DFT results

a dielectric-dependent hybrid+SOC predicts that the LaScO3/KTaO3 interface (substrate: LaScO3(001)) (remark: this method failed a lab check: barrier for electrons) has an electron barrier from the first layer into the second of -2.46 eV.
a dielectric-dependent hybrid+SOC gives BiScO3/LaScO3 on LaScO3(001) (remark: this method failed a lab check: barrier for electrons) an electron barrier from the first layer into the second of 1.83 eV.
HSE06+SOC predicts that the In0.25Al0.75P/In0.75Al0.25P interface (substrate: GaAs(001)) has an electron barrier from the first layer into the second of 0.242 eV, a hole barrier from the first layer into the second of -0.288 eV, a calculated first layer's gap of 2.05 eV and a calculated second layer's gap of 2.00 eV.
HSE06+SOC predicts that the In0.4375Al0.5625As0.75Sb0.25/In0.4375Al0.5625As0.25Sb0.75 interface (substrate: InAs(001)) has an electron barrier from the first layer into the second of 0.405 eV, a hole barrier from the first layer into the second of -0.332 eV, a calculated first layer's gap of 1.02 eV and a calculated second layer's gap of 1.09 eV.
HSE06+SOC gives the Ge0.875Sn0.125/Si0.71875Ge0.1875Sn0.09375 interface (substrate: Ge(001)) an electron barrier from the first layer into the second of -0.342 eV and a hole barrier from the first layer into the second of 0.595 eV.
HSE06+SOC predicts that the Zn0.375Cd0.625Se/Hg0.125Zn0.5625Cd0.0625Mg0.25Se interface (substrate: InP(001)) has an electron barrier from the first layer into the second of 0.224 eV, a hole barrier from the first layer into the second of 0.0773 eV, a calculated first layer's gap of 1.62 eV and a calculated second layer's gap of 1.92 eV.
HSE06+SOC gives the In0.5Ga0.5P/In0.125Al0.6875Ga0.1875P interface (substrate: GaAs(001)) an electron barrier from the first layer into the second of -0.263 eV, a hole barrier from the first layer into the second of 0.252 eV, a calculated first layer's gap of 1.94 eV and a calculated second layer's gap of 1.93 eV.
a dielectric-dependent hybrid+SOC predicts that the β-In0.25Ga1.75O3/β-Al0.5In0.5GaO3 interface (substrate: β-Al0.5In0.5GaO3(−201)) has an electron barrier from the first layer into the second of 0.233 eV, a calculated first layer's gap of 4.68 eV and a calculated second layer's gap of 4.69 eV.
a dielectric-dependent hybrid+SOC gives the β-Al0.75In0.25GaO3/β-Al0.25Ga1.75O3 interface (substrate: β-Al0.25Ga1.75O3(010)) an electron barrier from the first layer into the second of -0.250 eV, a calculated first layer's gap of 5.58 eV and a calculated second layer's gap of 5.31 eV.
HSE06+SOC gives the In0.125Al0.6875Ga0.1875P0.625Sb0.375/Al0.5625Ga0.4375As interface (substrate: GaAs(001)) an electron barrier from the first layer into the second of 0.219 eV, a hole barrier from the first layer into the second of 0.480 eV, a calculated first layer's gap of 1.26 eV and a calculated second layer's gap of 1.96 eV.
HSE06+SOC predicts that the InP/In0.5Al0.5As interface (substrate: InP(110)) has an electron barrier from the first layer into the second of 0.220 eV, a hole barrier from the first layer into the second of -0.185 eV, a calculated first layer's gap of 1.38 eV and a calculated second layer's gap of 1.42 eV.
HSE06+SOC gives the Zn0.875Mg0.125S0.125Te0.875/Cd0.8125Mg0.1875S0.1875Se0.8125 interface (substrate: ZnTe(001)) an electron barrier from the first layer into the second of -1.01 eV, a hole barrier from the first layer into the second of 0.874 eV, a calculated first layer's gap of 1.95 eV and a calculated second layer's gap of 1.81 eV.